DFT results

According to r²SCAN, ZnRuTi2 (#123) has a lattice parameter a of 3.088 Å and a c-axis lattice parameter of 6.217 Å.

At the r²SCAN level, a Li substitutional on Ag in Cu7Ag (#69) (1 in 4) shows a lattice parameter a of 5.161 Å, a b-axis lattice constant of 7.222 Å, a c-axis lattice parameter of 10.34 Å, a ⟨d⟩ from the doped site to its 12 NNs of 2.552 Å and a change in average atomic volume of -1.401 %.

According to r²SCAN, Rh4YGe2 (#136) has a lattice parameter a of 7.661 Å, a c-axis lattice parameter of 3.845 Å, a density of 9.503 g/cc, a mean NN distance of 2.537 Å and a minimum nearest-neighbour distance of 2.467 Å.

According to r²SCAN, a Sn substitutional on Ge in GaFeGe (#70) (6.25% Sn) has a lattice parameter a of 4.838 Å, a b-axis lattice constant of 8.609 Å, a c-axis lattice parameter of 16.64 Å, a ⟨d⟩ from the doped site to its 15 NNs of 2.963 Å and a change in average atomic volume of 1.203 %.

According to r2SCAN+D3(BJ), a Bi substitutional on Ti in ordered Zr0.5Ti0.5Se2 (#10) (1 in 4) has a lattice parameter a of 6.016 Å, a b-axis lattice constant of 3.759 Å, a c-axis lattice parameter of 6.492 Å, a ⟨d⟩ from the doped site to its 6 NNs of 2.867 Å and a change in average atomic volume of 3.274 %.

At the r2SCAN+D3(BJ) level, a Se substitutional on S (site 4 of 10) in NbZr2Hf2S10 (#156) (1 in 30) shows a lattice parameter a of 3.601 Å, a c-axis lattice parameter of 29.35 Å, a ⟨d⟩ from the doped site to its 3 NNs of 2.670 Å and a change in average atomic volume of 0.416 %.

According to PBEsol, MnCrAs (#129) has a lattice parameter a of 3.590 Å and a c-axis lattice parameter of 6.057 Å.

According to r²SCAN, a Cu substitutional on Ni in ZnNiY2 (#225) (12.5% Cu) has a lattice parameter a of 6.941 Å, a ⟨d⟩ from the doped site to its 8 NNs of 3.037 Å and a change in average atomic volume of 0.616 %.

According to HSE06, platinum(II) sulfide (#84) has a lattice parameter a of 6.425 Å, a c-axis lattice parameter of 6.593 Å, a density of 11.09 g/cc, a mean NN distance of 2.317 Å and an average distance between S and its 4 nearest neighbours of 2.331 Å. In the lab, PtS (P42/mmc) shows a density of 10.04 g/cm³ (300 K).

According to r²SCAN, a S substitutional on Se in rock-salt yttrium monoselenide (#225) (1 in 27) has a lattice parameter a of 5.752 Å, a ⟨d⟩ from the doped site to its 6 NNs of 2.743 Å and a change in average atomic volume of -0.374 %.

According to PBEsol, Co9Mg2Ca (#12) has a lattice parameter a of 8.357 Å, a b-axis lattice constant of 4.825 Å and a c-axis lattice parameter of 8.222 Å.

At the HSE06 level, rutile tin dioxide (#136) shows a lattice parameter a of 4.760 Å, a c-axis lattice parameter of 3.193 Å, a density of 6.920 g/cc, a mean NN distance of 2.060 Å and an average distance between Sn and its 6 nearest neighbours of 2.061 Å. Experiment gives SnO2 (P42/mnm) a = 4.72, c = 3.16 Å (rutile type) and a density of 6.99 g/cm³ (cassiterite, pure material).

According to r²SCAN, an Ag substitutional on Cu in Al3CuNiPt (#156) (1 in 6) has a lattice parameter a of 4.208 Å, a c-axis lattice parameter of 5.165 Å, a ⟨d⟩ from the doped site to its 14 NNs of 2.789 Å and a change in average atomic volume of 1.279 %.

At the r²SCAN level, Mg2RhNiSb2 (Ibam) shows a lattice parameter a of 6.089 Å, a b-axis lattice constant of 12.41 Å, a c-axis lattice parameter of 6.005 Å, a density of 6.643 g/cc, a mean NN distance of 2.663 Å and a minimum nearest-neighbour distance of 2.603 Å.

According to r²SCAN, a Lu substitutional on Pt in CoPtO2 delafossite (1 in 7) has a lattice parameter a of 2.846 Å, a c-axis lattice parameter of 17.97 Å, a ⟨d⟩ from the doped site to its 2 NNs of 2.123 Å and a change in average atomic volume of 2.714 %.

According to r²SCAN, Ni5Pt3Fe4 (#38) has a lattice parameter a of 3.667 Å, a b-axis lattice constant of 15.66 Å and a c-axis lattice parameter of 5.198 Å.

According to r2SCAN+rVV10, a Be substitutional on S (site 3 of 3) in titanium trisulfide (#11) (1 in 24) has a lattice parameter a of 4.944 Å, a b-axis lattice constant of 3.378 Å, a c-axis lattice parameter of 8.724 Å, a ⟨d⟩ from the doped site to its 4 NNs of 2.172 Å and a change in average atomic volume of -2.810 %.

According to r²SCAN, Hf substituting for Ti in TiCuAl4 (I4/mmm) (1 in 4) has a lattice parameter a of 6.423 Å, a c-axis lattice parameter of 5.506 Å, a ⟨d⟩ from the doped site to its 10 NNs of 2.721 Å and a change in average atomic volume of 2.563 %.

According to r²SCAN, Na substituting for Ti in LiNbO3-type MgTiO3 (R3c) (1 in 8) has a lattice parameter a of 5.101 Å, a c-axis lattice parameter of 13.99 Å, a ⟨d⟩ from the doped site to its 3 NNs of 2.232 Å and a change in average atomic volume of 3.129 %.

At the r²SCAN level, Lu substituting for Y in La3YSb4 (Cmmm) (1 in 4) shows a lattice parameter a of 9.144 Å, a b-axis lattice constant of 12.94 Å, a c-axis lattice parameter of 4.578 Å, a ⟨d⟩ from the doped site to its 6 NNs of 3.146 Å and a change in average atomic volume of -0.361 %.

At the r²SCAN level, a Pb substitutional on Ga (site 2 of 4) in ordered Ga0.8Al0.2P0.6Sb0.4 (#8) (1 in 12) shows a lattice parameter a of 13.66 Å, a b-axis lattice constant of 4.061 Å, a c-axis lattice parameter of 10.03 Å, a ⟨d⟩ from the doped site to its 4 NNs of 2.790 Å and a change in average atomic volume of 2.506 %.

At the r²SCAN level, Cu2Fe2La3Si4 (#71) shows a lattice parameter a of 4.132 Å, a b-axis lattice constant of 4.202 Å and a c-axis lattice parameter of 23.71 Å.

According to r²SCAN, magnesium orthosilicate (#70) has a lattice parameter a of 5.827 Å, a b-axis lattice constant of 9.288 Å and a c-axis lattice parameter of 10.77 Å.

At the r²SCAN level, PtIrSi (#216) shows a lattice parameter a of 5.637 Å.